When Co₂LaAsN (Cmcm, orthorhombic) is calculated with PBEsol+DMFT, the largest persistent d-electron local moment in the paramagnet is 0.412 μ_B, the highest instantaneous on-site magnetic moment of the d electrons is 1.523 μ_B and the effective mass enhancement is 1.612.